tetragonal Mn₃FeAl₄ [P4/mmm]
functional: r²SCAN
E_f: -0.3 eV atom⁻¹

scheelite-type BaMoO₄ [I4₁/a]
functional: r2SCAN+U
modulus of rigidity: 26 GPa
Young's modulus of elasticity: 68 GPa